We ran r²SCAN on an O atom (bonded to 2 Ga and 1 Zn; 2.82 Å from the defect) at interstitial H (charge -1; as H on metal; nearest metals Ga at 1.6 Å, Zn at 1.7 Å, In at 3.3 Å, Ga at 3.4 Å and In at 3.4 Å) in InGaZnO4 in a low-density amorphous state at 5.24 g/cm³ (remark: such values missed their lab check; a learned potential made the glass; usually not the lowest form at this charge; the sign means little, as η is near 1) and found that its ¹⁷O quadrupole coupling constant (C_Q) is 3.97 MHz and its ηQ is 0.90.